Calculated properties

crystal & case & functional & remark & specific resistance of one spin channel alone (spin up) [fΩ m²] & specific resistance of one spin channel alone (spin down) [fΩ m²] \\
\hline
substitutional Co on the Al site at the Σ5(310)[001] symmetric tilt grain boundary of CsCl-type RuAl & number of solute atoms per unit GB area = 1.18 nm⁻² & PBEsol + Landauer transport & the same calculation in r2SCAN missed its lab check on pure metals' clean boundaries; the functionals differ widely on the added resistance; what a magnetic solute adds depends strongly on the functional; may not be converged & 4.56 & 4.41 \\
Co-doped Σ13 (320)[001] symmetric tilt GB in fcc Cu & on Cu sites, solute coverage 4.34 atoms/nm² & LDA + Landauer transport & the same calculation in r2SCAN missed its lab check on pure metals' clean boundaries; the solute hardly binds there; the solute's site lies off the boundary plane; the functionals differ widely on the added resistance; what a magnetic solute adds depends strongly on the functional; may not be converged & 0.308 & 1.64 \\
Co segregated to the Σ11 (113)[1$\bar{1}$0] symmetric tilt GB in face-centred cubic Rh & on Rh sites, solute coverage 8.35 atoms/nm² & PBEsol + Landauer transport & the same calculation in r2SCAN missed its lab check on pure metals' clean boundaries; what a magnetic solute adds depends strongly on the functional; may not be converged & 0.676 & 0.716 \\
Mn at the Σ5 (310)[001] symmetric tilt grain boundary in bcc Mo & on Mo sites, solute coverage 1.27 atoms/nm² & r2SCAN + Landauer transport & this method missed its lab check on pure metals' clean boundaries; the functionals differ widely on the added resistance; what a magnetic solute adds depends strongly on the functional; the functionals differ on the solute's moment; may not be converged & 1.61 & 1.43 \\